Calculated properties

* CdZnNbVO$_7$ in P1, no. 1: PET-OMat-S (machine-learned potential) (remark: doubtful: the cell and its end members may not have kept one structure) ΔH$_{mix}$ relative to CdZnV$_2$O$_7$ (C2) and CdZnNb$_2$O$_7$ (C2) -7.123 meV per atom